Calculated properties

compound, system, theory, remark, result
chlorine-doped In2O3 (Ia-3) with [Cl_O] = 1.9×10²¹ cm⁻³ (4.17% of that sublattice), "neutral dopants on a regular lattice, r2SCAN cell of the dopant-free crystal, SOC off", r2SCAN meta-GGA, not checked against measurements, "ΔE_VBM (doped minus undoped, host cores aligned) -0.061 eV; valence-band-edge spectral weight after doping 94 %; percentage contribution of chlorine to the valence band maximum (VBM) 1.6 %; conduction-band shift ΔEc relative to the undoped crystal, aligned at the host cores -0.023 eV; spectral weight retained by the conduction band edge 97 %; Cl contribution to the conduction band minimum 1.6 %"
bismuth-doped SnO2 (P42/mnm) with [Bi_Sn] = 5.7×10²⁰ cm⁻³ (2.08% of that sublattice), "neutral dopants on a regular lattice, r2SCAN cell of the dopant-free crystal, SOC off", TASK on r2SCAN geometries, not checked against measurements, "ΔE_VBM (doped minus undoped, host cores aligned) -0.007 eV; valence-band-edge spectral weight after doping 99 %; percentage contribution of bismuth to the valence band maximum (VBM) 0.0 %; energy of the minority-spin valence band edge relative to the majority-spin edge 0.014 eV"
Ge (Fd-3m) substitutionally doped with 1.4×10²¹ cm⁻³ B (3.12 at.%), "periodic dopants in charge state q = 0, undoped lattice parameters from r2SCAN, w/o SOC, CB edge taken as Ec(L)", LAK on r2SCAN geometries, not checked against measurements, "ΔE_VBM (doped minus undoped, host cores aligned) 0.106 eV; valence-band-edge spectral weight after doping 98 %; percentage contribution of boron to the valence band maximum (VBM) 2.7 %; conduction-band shift ΔEc relative to the undoped crystal, aligned at the host cores 0.039 eV; spectral weight retained by the conduction band edge 97 %; B contribution to the conduction band minimum 2.1 %"
Si (Fd-3m) substitutionally doped with 1.5×10²¹ cm⁻³ Bi (3.12 at.%), "neutral dopants on a regular lattice, r2SCAN cell of the dopant-free crystal, SOC off", HSE06 on r2SCAN geometries, not checked against measurements, "ΔE_VBM (doped minus undoped, host cores aligned) -0.043 eV; valence-band-edge spectral weight after doping 97 %; percentage contribution of bismuth to the valence band maximum (VBM) 6.8 %; conduction-band shift ΔEc relative to the undoped crystal, aligned at the host cores -0.211 eV; spectral weight retained by the conduction band edge 84 %; Bi contribution to the conduction band minimum 11 %"
SnO2 (P42/mnm) doped on the Sn site at an atomic ratio Ce/(Ce+Sn) of 6.25% (1.7×10²¹ cm⁻³), "neutral dopants on a regular lattice, r2SCAN cell of the dopant-free crystal, SOC off", r2SCAN meta-GGA, not checked against measurements, "ΔE_VBM (doped minus undoped, host cores aligned) -0.016 eV; valence-band-edge spectral weight after doping 98 %; percentage contribution of cerium to the valence band maximum (VBM) 0.0 %; conduction-band shift ΔEc relative to the undoped crystal, aligned at the host cores 0.371 eV; spectral weight retained by the conduction band edge 85 %; Ce contribution to the conduction band minimum 0.6 %"
InAs (F-43m) with Se on 3.7% of the As sites (6.6×10²⁰ cm⁻³), "periodic array of neutral dopants, at the undoped r2SCAN+rVV10 lattice, no spin-orbit coupling", HSE06 on r2SCAN geometries, not checked against measurements, "ΔE_VBM (doped minus undoped, host cores aligned) -0.070 eV; valence-band-edge spectral weight after doping 98 %; percentage contribution of selenium to the valence band maximum (VBM) 1.4 %; conduction-band shift ΔEc relative to the undoped crystal, aligned at the host cores -0.121 eV; spectral weight retained by the conduction band edge 98 %; Se contribution to the conduction band minimum 1.8 %"
cadmium-doped P6₃mc GaN with 2.08% substitution on the gallium sublattice (9.2×10²⁰ dopant atoms/cm³), "neutral dopants on a regular lattice, r2SCAN cell of the dopant-free crystal, SOC off", TASK on r2SCAN geometries, not checked against measurements, "ΔE_VBM (doped minus undoped, host cores aligned) 0.119 eV; valence-band-edge spectral weight after doping 74 %; percentage contribution of cadmium to the valence band maximum (VBM) 4.4 %; energy of the minority-spin valence band edge relative to the majority-spin edge 0.091 eV; conduction-band shift ΔEc relative to the undoped crystal, aligned at the host cores 0.034 eV; spectral weight retained by the conduction band edge 99 %"
heavily doped SiGe (F-43m) with 3.7% substitution of Ge by P ([P] = 8.7×10²⁰ cm⁻³), "ordered alloy, periodic dopants in charge state q = 0, undoped lattice parameters from r2SCAN, w/o SOC", HSE06 on r2SCAN geometries, not checked against measurements, "ΔE_VBM (doped minus undoped, host cores aligned) -0.062 eV; valence-band-edge spectral weight after doping 98 %; percentage contribution of phosphorus to the valence band maximum (VBM) 1.1 %; conduction-band shift ΔEc relative to the undoped crystal, aligned at the host cores -0.097 eV; spectral weight retained by the conduction band edge 97 %; P contribution to the conduction band minimum 4.1 %"
"Al-doped 4H-SiC (P6₃mc, 3.0×10²¹ cm⁻³, 6.25% of Si sites substituted)", "neutral impurity under periodic boundary conditions, hexagonal-layer site surrounded by 4 C, site-symmetry group 3m, cell held at the undoped r2SCAN lattice, without spin-orbit coupling", r2SCAN meta-GGA, "not checked against measurements; another form is close in energy, and other methods may prefer it", "ΔE_VBM (doped minus undoped, host cores aligned) 0.217 eV; valence-band-edge spectral weight after doping 78 %; percentage contribution of aluminum to the valence band maximum (VBM) 5.7 %; conduction-band shift ΔEc relative to the undoped crystal, aligned at the host cores 0.136 eV; spectral weight retained by the conduction band edge 99 %; Al contribution to the conduction band minimum 1.7 %"
InAs (F-43m) with Mg on 1.56% of the In sites (2.8×10²⁰ cm⁻³), "periodic array of neutral dopants, at the undoped r2SCAN+rVV10 lattice, no spin-orbit coupling", LAK on r2SCAN geometries, not checked against measurements, "ΔE_VBM (doped minus undoped, host cores aligned) 0.019 eV; valence-band-edge spectral weight after doping 99 %; percentage contribution of magnesium to the valence band maximum (VBM) 0.2 %; conduction-band shift ΔEc relative to the undoped crystal, aligned at the host cores 0.046 eV; spectral weight retained by the conduction band edge 99 %; Mg contribution to the conduction band minimum 0.2 %"
SnO2 (P42/mnm) with P on 4.17% of the Sn sites (1.1×10²¹ cm⁻³), "periodic array of neutral dopants, at the undoped r2SCAN lattice, no spin-orbit coupling", r2SCAN meta-GGA, not checked against measurements, "ΔE_VBM (doped minus undoped, host cores aligned) 0.108 eV; valence-band-edge spectral weight after doping 86 %; percentage contribution of phosphorus to the valence band maximum (VBM) 0.0 %; conduction-band shift ΔEc relative to the undoped crystal, aligned at the host cores -0.224 eV; spectral weight retained by the conduction band edge 96 %; P contribution to the conduction band minimum 2.7 %"
2H-MoS2 (P63/mmc) with Nb on 2% of the Mo sites (3.7×10²⁰ cm⁻³), "bulk layered crystal, periodic array of neutral dopants, at the undoped r2SCAN+rVV10 lattice, no spin-orbit coupling", TASK on r2SCAN+rVV10 geometries, not checked against measurements, "ΔE_VBM (doped minus undoped, host cores aligned) 0.046 eV; valence-band-edge spectral weight after doping 97 %; percentage contribution of niobium to the valence band maximum (VBM) 1.8 %; conduction-band shift ΔEc relative to the undoped crystal, aligned at the host cores 0.015 eV; spectral weight retained by the conduction band edge 98 %; Nb contribution to the conduction band minimum 0.2 %"
SiGe (F-43m) with C on 1.56% of the Si sites (3.7×10²⁰ cm⁻³), "ordered alloy, periodic array of neutral dopants, at the undoped r2SCAN lattice, no spin-orbit coupling", LAK on r2SCAN geometries, not checked against measurements, "ΔE_VBM (doped minus undoped, host cores aligned) -0.002 eV; valence-band-edge spectral weight after doping 99 %; percentage contribution of carbon to the valence band maximum (VBM) 0.7 %; conduction-band shift ΔEc relative to the undoped crystal, aligned at the host cores -0.008 eV; spectral weight retained by the conduction band edge 95 %; C contribution to the conduction band minimum 2.0 %"
heavily doped InP (F-43m) with 3.7% substitution of In by Ge ([Ge] = 7.3×10²⁰ cm⁻³), "periodic doping, neutral charge state, lattice vectors held at pristine r2SCAN+rVV10 values, SOC off", r2SCAN meta-GGA, not checked against measurements; its carriers are neither clearly free nor bound, "ΔE_VBM (doped minus undoped, host cores aligned) -0.035 eV; valence-band-edge spectral weight after doping 98 %; percentage contribution of germanium to the valence band maximum (VBM) 0.3 %"
"In2O3:Al (Ia-3, [Al] = 9.5×10²⁰ cm⁻³, 3.12% of In sites)", "uncharged dopants in a regular array, each next to 6 oxygen atoms, r2SCAN lattice as before doping, point symmetry -3 at the dopant, SOC ignored", r2SCAN meta-GGA, "not checked against measurements; another form is close in energy, and other methods may prefer it", "ΔE_VBM (doped minus undoped, host cores aligned) 0.023 eV; valence-band-edge spectral weight after doping 93 %; percentage contribution of aluminum to the valence band maximum (VBM) 0.1 %; conduction-band shift ΔEc relative to the undoped crystal, aligned at the host cores 0.021 eV; spectral weight retained by the conduction band edge 100 %; Al contribution to the conduction band minimum 0.7 %"
2H-WS2 (P63/mmc) with a substitutional P_S density of 3.7×10²⁰ cm⁻³ (1% of the S sublattice), "layered crystal in bulk form, neutral dopant superlattice, r2SCAN+rVV10 cell parameters of the undoped host, SOC excluded", TASK on r2SCAN+rVV10 geometries, not checked against measurements, "ΔE_VBM (doped minus undoped, host cores aligned) 0.059 eV; valence-band-edge spectral weight after doping 96 %; percentage contribution of phosphorus to the valence band maximum (VBM) 2.0 %; conduction-band shift ΔEc relative to the undoped crystal, aligned at the host cores 0.013 eV; spectral weight retained by the conduction band edge 98 %; P contribution to the conduction band minimum 0.1 %"
ZnO (P63mc) with Nb on 2.78% of the Zn sites (1.2×10²¹ cm⁻³), "periodic array of neutral dopants, at the undoped r2SCAN lattice, site symmetry m, no spin-orbit coupling", TASK on r2SCAN geometries, "not checked against measurements; another form is close in energy, and other methods may prefer it", "ΔE_VBM (doped minus undoped, host cores aligned) -0.027 eV; valence-band-edge spectral weight after doping 87 %; percentage contribution of niobium to the valence band maximum (VBM) 0.1 %; energy of the minority-spin valence band edge relative to the majority-spin edge 0.004 eV; conduction-band shift ΔEc relative to the undoped crystal, aligned at the host cores -0.040 eV; spectral weight retained by the conduction band edge 97 %"
SnO2 (P42/mnm) doped on the Sn site at an atomic ratio Nb/(Nb+Sn) of 6.25% (1.7×10²¹ cm⁻³), "neutral dopants on a regular lattice, r2SCAN cell of the dopant-free crystal, SOC off", HSE06 on r2SCAN geometries, not checked against measurements, "ΔE_VBM (doped minus undoped, host cores aligned) 0.024 eV; valence-band-edge spectral weight after doping 99 %; percentage contribution of niobium to the valence band maximum (VBM) 0.0 %; energy of the minority-spin valence band edge relative to the majority-spin edge -0.008 eV; conduction-band shift ΔEc relative to the undoped crystal, aligned at the host cores 0.270 eV; spectral weight retained by the conduction band edge 78 %"
rhombohedral InGaZnO4 (R3m) with Sn substituting for 11.1% of the Zn (1.4×10²¹ dopants per cm³), "non-SOC calculation, crystal with distinct Ga and Zn layers, ordered array of charge-neutral dopants, undoped lattice constants from r2SCAN", HSE06 on r2SCAN geometries, "not checked against measurements; its carriers just fill a band of the ordered array, and might be free in a random alloy", "ΔE_VBM (doped minus undoped, host cores aligned) -0.146 eV; valence-band-edge spectral weight after doping 82 %; percentage contribution of tin to the valence band maximum (VBM) 0.2 %; conduction-band shift ΔEc relative to the undoped crystal, aligned at the host cores -0.599 eV; spectral weight retained by the conduction band edge 85 %; Sn contribution to the conduction band minimum 12 %"
hexagonal ZnO (P63mc) with In substituting for 2.78% of the Zn atoms (1.2×10²¹ cm⁻³), "neutral dopants on a regular lattice, r2SCAN cell of the dopant-free crystal, SOC off", TASK on r2SCAN geometries, not checked against measurements, "ΔE_VBM (doped minus undoped, host cores aligned) -0.015 eV; valence-band-edge spectral weight after doping 94 %; percentage contribution of indium to the valence band maximum (VBM) 0.1 %; conduction-band shift ΔEc relative to the undoped crystal, aligned at the host cores -0.204 eV; spectral weight retained by the conduction band edge 97 %; In contribution to the conduction band minimum 6.3 %"
heavily doped SiGe (F-43m) with 0.926% substitution of Ge by P ([P] = 2.2×10²⁰ cm⁻³), "ordered alloy, periodic dopants in charge state q = 0, undoped lattice parameters from r2SCAN, w/o SOC", TASK on r2SCAN geometries, not checked against measurements, "ΔE_VBM (doped minus undoped, host cores aligned) -0.019 eV; valence-band-edge spectral weight after doping 99 %; percentage contribution of phosphorus to the valence band maximum (VBM) 0.3 %; conduction-band shift ΔEc relative to the undoped crystal, aligned at the host cores -0.036 eV; spectral weight retained by the conduction band edge 98 %; P contribution to the conduction band minimum 1.5 %"
3C-SiC (F-43m) with Sn on 1.56% of the Si sites (7.6×10²⁰ cm⁻³), "periodic array of neutral dopants, at the undoped r2SCAN lattice, no spin-orbit coupling", LAK on r2SCAN geometries, not checked against measurements, "ΔE_VBM (doped minus undoped, host cores aligned) 0.020 eV; valence-band-edge spectral weight after doping 94 %; percentage contribution of tin to the valence band maximum (VBM) 2.3 %; conduction-band shift ΔEc relative to the undoped crystal, aligned at the host cores 0.003 eV; spectral weight retained by the conduction band edge 99 %; Sn contribution to the conduction band minimum 2.1 %"
heavily doped InAs (F-43m) with 3.12% substitution of As by Si ([Si] = 5.6×10²⁰ cm⁻³), "periodic doping, neutral charge state, lattice vectors held at pristine r2SCAN+rVV10 values, SOC off", HSE06 on r2SCAN geometries, not checked against measurements, "ΔE_VBM (doped minus undoped, host cores aligned) 0.111 eV; valence-band-edge spectral weight after doping 96 %; percentage contribution of silicon to the valence band maximum (VBM) 3.9 %; conduction-band shift ΔEc relative to the undoped crystal, aligned at the host cores 0.098 eV; spectral weight retained by the conduction band edge 98 %; Si contribution to the conduction band minimum 1.2 %"
"Ti-doped InGaZnO4 (R3m, 6.25% of Zn sites, 7.7×10²⁰ cm⁻³)", "non-SOC calculation, crystal with distinct Ga and Zn layers, ordered array of charge-neutral dopants, undoped lattice constants from r2SCAN", TASK on r2SCAN geometries, not checked against measurements, "ΔE_VBM (doped minus undoped, host cores aligned) -0.073 eV; valence-band-edge spectral weight after doping 80 %; percentage contribution of titanium to the valence band maximum (VBM) 0.2 %; conduction-band shift ΔEc relative to the undoped crystal, aligned at the host cores -0.063 eV; spectral weight retained by the conduction band edge 99 %; Ti contribution to the conduction band minimum 0.3 %"